Computed values

formula  symmetry  theory  remark  computed VBM–CBM gap [eV]
DyNiO3  Pnma  HSE  4f levels left out  0.00
rhombohedral perovskite cesium trichlorogermanate  -  HSE  -  2.43
LiPbSb  P4/nmm  HSE  -  0.50
FrGdPo₂  R-3m  HSE  -  1.65
RbScF4  Cmcm  HSE  -  8.69
Cs₄RbK₃H₈  R-3m  r2SCAN+rVV10  -  2.73
Bi2MnS4  C2/m  HSE  -  1.90
MnFeIrGa  F-43m  r²SCAN  -  0.00
SrY₂PdO₆  P2₁/c  HSE  -  3.41
Ca₄Si₃O₉(OH)₂  Ama2  r²SCAN  -  5.52
Eu₂Mg₃H₁₀  C2/m  HSE  -  2.18
Ti5Ga3S  P63/mcm  r²SCAN  -  0.00
C7H9LiO9S  P-1  HSE  -  3.17
Ca₄Fe₉O₁₇  P1  HSE  -  0.67
Mn₂I₃Br₃  Pm  HSE  -  0.00
RhPdPt₂  P4/mmm  r²SCAN  -  0.00